We ran EAM (force field) on Fe2CoNi5 in P4/mmm and found that its lowest optical phonon frequency at Γ (imaginary shown as negative) is 112.3 1/cm.
We ran MACE-MPA-0 (machine-learned potential) on ScYN2 in I41/amd and found that its lowest optical phonon frequency at Γ (imaginary shown as negative) is 73.87 1/cm.